Computed values

We ran r2SCAN+D3(BJ)-ATM on As2 Cu1 Mg2 O8 [P-1, No. 2] (remark: doubtful) and found that its mean electron mass is 7.09 m_e. We ran r²SCAN on MgHg2S3 [Cmc21] and found that its mean electron mass is 0.15 m_e. When Na5AuBr4 [C2/m] is calculated with SOGGA (remark: doubtful), the mean electron mass is 0.66 m_e. We ran HSE06+D3 on Br4 H4 O1 S3 Zr4 [R3m, No. 160] and found that its mean electron mass is 1.47 m_e. When S1 Te5 [P1, No. 1] is calculated with rVV10 (remark: doubtful: the gap is so narrow that the bands may be inverted), the mean electron mass is 0.08 m_e. We ran GGA-PBEsol on FrInO2 [I-42d] and found that its mean electron mass is 0.25 m_e. We ran GGA-PBEsol on Bi1 In1 Pt2 Ti2 [I-42d, No. 122] (remark: doubtful) and found that its mean electron mass is 0.66 m_e. When Ge1 Se1 Te3 Zr1 [Cmc21, No. 36] is calculated with rVV10, the mean electron mass is 0.40 m_e. When a sheet of α-MgCl2 [R-3m, No. 166] (1 monolayer) is calculated with LDA, the mean electron mass is 0.38 m_e. We ran r2SCAN+D3(BJ) on a sheet of ordered MoS0.6Se1.4 [Cm, No. 8] (2-layer slab) and found that its mean electron mass is 0.50 m_e. When Cl3 H1 Mn1 [P-1, No. 2] is calculated with r2SCAN+rVV10 (remark: not the ground state; doubtful), the mean electron mass is 1.57 m_e. When CdHg5O6 [P-1] is calculated with PBEsol+D3, the mean electron mass is 1.01 m_e.